{"formula": "H2O adsorbed on Ru(0001) precovered with 1.3 hfac per nm²", "case": "1.59 nm² cell, hfac: hexafluoroacetylacetonate", "xc": "optB88-vdW//rev-vdW-DF2", "remark": "the same calculation in rev-vdW-DF2 missed its lab check on clean surfaces", "Ead (negative = bound) [eV]": -1.20}
{"formula": "Zr(NEtMe)4 adsorbed on hydroxylated β-Ga2O3(010), with 5.8 terminal OH and 5.8 bridging OH per nm²", "case": "coverage 0.49 per nm², intact", "xc": "rev-vdW-DF2//r2SCAN+rVV10", "remark": "not checked against measurements; at best metastable, as a reacted form is lower in r2SCAN+rVV10", "energy of adsorption, negative when adsorption is favorable [eV]": -1.37}
{"formula": "MoH2Cp2 adsorbed on Mo(110) precovered with 11.4 O per nm²", "case": "1.75 nm² cell", "xc": "optB88-vdW//rev-vdW-DF2", "remark": "the same calculation in rev-vdW-DF2 missed its lab check on clean surfaces; an adsorbate's ring lies on the surface, and has nearly left its metal; the layer has a lower arrangement that the search missed", "Ead (negative = bound) [eV]": -2.22}
{"formula": "MoO2/Si-terminated Mo3Si(110) with an O precoverage of 8.9 nm⁻²", "case": "surface cell area 1.35 nm²", "xc": "optB88-vdW//rev-vdW-DF2", "remark": "the same calculation in rev-vdW-DF2 missed its lab check on clean surfaces; the surface itself rearranges; the layer rearranges into a lower form than its reference; the layer has a lower arrangement that the search missed", "Ead (negative = bound) [eV]": -5.84, "coverage-induced change in adsorption energy from the clean surface (positive if weaker) [eV]": -0.09}
{"formula": "EtOH adsorbed on α-cristobalite SiO2(101) with 4.9 Si-H per nm²", "case": "undissociated, 0.61 molecules/nm²", "xc": "r2SCAN+rVV10", "remark": "not checked against measurements", "energy of adsorption, negative when adsorption is favorable [eV]": -0.37}
{"formula": "Al(CH3)2Cl adsorbed on Al-terminated γ-TiAl(110) precovered with 8.8 CH3 per nm²", "case": "1.37 nm² cell", "xc": "optB88-vdW//rev-vdW-DF2", "remark": "the same calculation in rev-vdW-DF2 missed its lab check on clean surfaces; the surface itself rearranges; the layer rearranges into a lower form than its reference; an adsorbed state may be short-lived; the layer has a lower arrangement that the search missed; the search may have missed a lower arrangement of the layer; may include a further rebuilding of the surface; the layer is metastable", "Ead (negative = bound) [eV]": -0.35}
{"formula": "HN(CH3)2 on Al-terminated NiAl(100)", "xc": "optB88-vdW//rev-vdW-DF2", "remark": "the same calculation in rev-vdW-DF2 missed its lab check", "Ead (negative = bound) [eV]": -1.45, "formation energy referenced to gas-phase CH4, NH3 and H2 [eV]": 0.43}
{"formula": "NiCp2 adsorbed on Ni/Si-terminated NiSi(111) precovered with 5.2 CH3 per nm²", "case": "surface cell area 1.54 nm²", "xc": "optB88-vdW//rev-vdW-DF2", "remark": "the same calculation in rev-vdW-DF2 missed its lab check on clean surfaces", "Ead (negative = bound) [eV]": -0.56, "coverage-induced change in adsorption energy from the clean surface (positive if weaker) [eV]": 1.34}
{"formula": "GaMe3 adsorbed on GaN(10-10), with one NH2 on each top Ga and one H on each top N", "case": "undissociated, 1.01 molecules/nm²", "xc": "HSE06-D3//r2SCAN+rVV10", "remark": "not checked against measurements", "energy of adsorption, negative when adsorption is favorable [eV]": -1.21}
{"formula": "adsorbed cyclo-C(CH3)CH2CH2CH2CH on the Si-terminated (210) surface of HfSi (indexed with b < c < a)", "xc": "optB88-vdW//rev-vdW-DF2", "remark": "the same calculation in rev-vdW-DF2 missed its lab check", "Ead (negative = bound) [eV]": -1.01, "ΔE_form (ref. CH4(g) and H2(g)) [eV]": 4.23}
{"formula": "Al(C2H5)3/Al-terminated Al3Ta(110) with an Ta precoverage of 17.9 nm⁻²", "case": "surface cell area 1.4 nm²", "xc": "rev-vdW-DF2", "remark": "this method missed its lab check on clean surfaces; an adsorbed state may be short-lived; it may split as it lands", "Ead (negative = bound) [eV]": -3.43}
{"formula": "dicobalt hexacarbonyl tert-butylacetylene adsorbed on bare Si(100), with buckled dimers (p(2×2))", "case": "undissociated, 0.42 molecules/nm²", "xc": "rev-vdW-DF2//r2SCAN+rVV10", "remark": "the same calculation in r2SCAN+rVV10 missed its lab check; partly dissociated, with a bond stretched by over 18%", "energy of adsorption, negative when adsorption is favorable [eV]": -3.19}
{"formula": "SiCl4 on the Ni-terminated (100) surface of δ-Ni2Si (axes b < a < c) bearing 13.4 Si atoms per nm²", "case": "surface cell area 1.05 nm²", "xc": "RPBE//rev-vdW-DF2", "remark": "the same calculation in rev-vdW-DF2 missed its lab check on clean surfaces", "Ead (negative = bound) [eV]": 0.26}
{"formula": "RuCp2 adsorbed on fluorinated MgO(111), with 13.1 bridging F per nm²", "case": "undissociated, 1.09 molecules/nm²", "xc": "ωB97M-V//r2SCAN+rVV10", "remark": "not checked against measurements", "energy of adsorption, negative when adsorption is favorable [eV]": -0.41}
{"formula": "HF adsorbed on Rh(111) precovered with 9.9 F per nm²", "case": "1.01 nm² cell", "xc": "RPBE//rev-vdW-DF2", "remark": "the same calculation in rev-vdW-DF2 missed its lab check on clean surfaces; an adsorbed state may be short-lived", "Ead (negative = bound) [eV]": -0.22}
{"formula": "Co(EtCp)2 adsorbed on Si-terminated CoSi2(111) precovered with 5.4 Cl per nm²", "case": "1.49 nm² cell", "xc": "rev-vdW-DF2", "remark": "this method missed its lab check on clean surfaces; includes a transfer of charge that depends on the cell, and is probably overstated", "Ead (negative = bound) [eV]": -2.67, "coverage-induced change in adsorption energy from the clean surface (positive if weaker) [eV]": -0.82}
{"formula": "WCl5 adsorbed on fluorinated wurtzite ZnO(10-10), with 11.9 F per nm²", "case": "coverage 0.75 per nm², intact", "xc": "rev-vdW-DF2//r2SCAN+rVV10", "remark": "not checked against measurements; partly dissociated, with a bond stretched by over 18%; the surface is metastable, as it has a lower form; at best metastable, as a reacted form is lower in r2SCAN+rVV10; a bond of the surface opens", "energy of adsorption, negative when adsorption is favorable [eV]": -1.31}
{"formula": "CH3 adsorbed on Al/Rh-terminated RhAl(110) precovered with 8.9 C per nm²", "case": "1.01 nm² cell", "xc": "rev-vdW-DF2", "remark": "this method missed its lab check on clean surfaces; the surface itself rearranges; the layer rearranges into a lower form than its reference; the layer has a lower arrangement that the search missed; may include a further rebuilding of the surface; the layer is metastable", "Ead (negative = bound) [eV]": -2.82}
{"formula": "HNMe2 adsorbed on hydroxylated α-Al2O3(1-102), with 4.1 terminal OH and 4.1 bridging OH per nm²", "case": "undissociated, 0.82 molecules/nm²", "xc": "rev-vdW-DF2//r2SCAN+rVV10", "remark": "not checked against measurements", "energy of adsorption, negative when adsorption is favorable [eV]": -1.44}
{"formula": "Ta(NMe2)5 adsorbed on hydroxylated monoclinic HfO2(001), with 7.6 bridging OH per nm²", "case": "undissociated, 0.95 molecules/nm²", "xc": "rev-vdW-DF2//r2SCAN+rVV10", "remark": "not checked against measurements", "energy of adsorption, negative when adsorption is favorable [eV]": -0.91}
{"formula": "CoCp(CO)2 adsorbed on bare β-Si3N4(0001)", "case": "undissociated, 0.67 molecules/nm²", "xc": "HSE06-D3//r2SCAN+rVV10", "remark": "not checked against measurements; the surface is metastable, as it has a lower form", "energy of adsorption, negative when adsorption is favorable [eV]": -6.70}
{"formula": "CH3 adsorbed on the Cl-precovered (8.6 nm⁻²), Al/Sc-terminated Al3Sc(111) surface", "case": "surface cell area 1.16 nm²", "xc": "optB88-vdW//rev-vdW-DF2", "remark": "the same calculation in rev-vdW-DF2 missed its lab check on clean surfaces", "Ead (negative = bound) [eV]": -1.90, "coverage-induced change in adsorption energy from the clean surface (positive if weaker) [eV]": 0.24}
{"formula": "(CH3)3CNH2(ads) on PF3-precovered Ir(111) with a PF3 areal density of 2.9 × 10^14 cm⁻²", "case": "surface cell area 1.03 nm²", "xc": "optB88-vdW//rev-vdW-DF2", "remark": "the same calculation in rev-vdW-DF2 missed its lab check on clean surfaces", "Ead (negative = bound) [eV]": -1.85, "coverage-induced change in adsorption energy from the clean surface (positive if weaker) [eV]": -0.23}
{"formula": "NO on unpassivated, bare Al(111)", "case": "undissociated, 0.91 molecules/nm²", "xc": "r2SCAN+rVV10", "remark": "this method missed its lab check; at best metastable, as a reacted form is lower in r2SCAN+rVV10", "energy of adsorption, negative when adsorption is favorable [eV]": -2.90}
{"formula": "CH3(ads) on Al3Ti(110) (Al-term., 3.6 CH3CH(CH3)O/nm² preadsorbed)", "case": "surface cell area 1.4 nm²", "xc": "rev-vdW-DF2", "remark": "this method missed its lab check on clean surfaces", "Ead (negative = bound) [eV]": -1.92, "coverage-induced change in adsorption energy from the clean surface (positive if weaker) [eV]": 0.01}
{"formula": "ZrCp(NMe2)3 adsorbed on bare hexagonal La2O3(0001)", "case": "undissociated, 0.83 molecules/nm²", "xc": "HSE06-D3//r2SCAN+rVV10", "remark": "not checked against measurements", "energy of adsorption, negative when adsorption is favorable [eV]": -2.84}
{"formula": "dicobalt hexacarbonyl tert-butylacetylene adsorbed on bare rutile SnO2(110)", "case": "undissociated, 0.78 molecules/nm²", "xc": "HSE06-D3//r2SCAN+rVV10", "remark": "not checked against measurements; depends on the slab's thickness", "energy of adsorption, negative when adsorption is favorable [eV]": -1.56}
{"formula": "atomic Cl adsorbed on Si-terminated C54-TiSi2(111) precovered with 3.9 (Cp) per nm²", "case": "1.82 nm² cell", "xc": "RPBE//rev-vdW-DF2", "remark": "the same calculation in rev-vdW-DF2 missed its lab check on clean surfaces; the surface itself rearranges; the layer has a lower arrangement that the search missed", "Ead (negative = bound) [eV]": -2.70}
{"formula": "WO2Cl2(ads) on Si-terminated t-WSi2(112) (Cl precoverage = 8.0 nm⁻²)", "case": "surface cell area 1.24 nm²", "xc": "optB88-vdW//rev-vdW-DF2", "remark": "the same calculation in rev-vdW-DF2 missed its lab check on clean surfaces; the surface itself rearranges; the layer rearranges into a higher form than its reference, and a lower one may exist; an adsorbed state may be short-lived; the layer has a lower arrangement that the search missed; may include a further rebuilding of the surface", "Ead (negative = bound) [eV]": -0.59}
{"formula": "SiCl4 adsorbed on Si-terminated IrSi(011) (axes b < a < c) precovered with 2.5 CH2CHCH2 per nm²", "case": "surface cell area 1.57 nm²", "xc": "RPBE//rev-vdW-DF2", "remark": "the same calculation in rev-vdW-DF2 missed its lab check on clean surfaces", "Ead (negative = bound) [eV]": 0.31, "coverage-induced change in adsorption energy from the clean surface (positive if weaker) [eV]": 0.03}
{"formula": "SiH2Br2 on Si-terminated Mo5Si3(110)", "xc": "optB88-vdW//rev-vdW-DF2", "remark": "the same calculation in rev-vdW-DF2 missed its lab check", "Ead (negative = bound) [eV]": -1.38, "formation energy referenced to gas-phase HBr, SiH4 and H2 [eV]": -2.95}
{"formula": "AlH(CH3)2 adsorbed on Al-terminated θ-CuAl2(001) precovered with 2.2 dmap per nm²", "case": "1.83 nm² cell, dmap: 1-dimethylamino-2-propoxide", "xc": "rev-vdW-DF2", "remark": "this method missed its lab check on clean surfaces; the layer rearranges into a higher form than its reference, and a lower one may exist", "Ead (negative = bound) [eV]": -1.36}